Simulation summary

According to r²SCAN, the (100) surface of monoclinic CdSbS2Br (C2/m) (Sb termination above S) has an outer atoms move out from slab middle (Sb) of -0.28 Å.